DFT results

## FeVTa6 [I4/mmm, #139]
MS1 results
D(E) averaged from about 0.4 eV below to about 0.4 eV above E_F: 0.975 states/eV per atom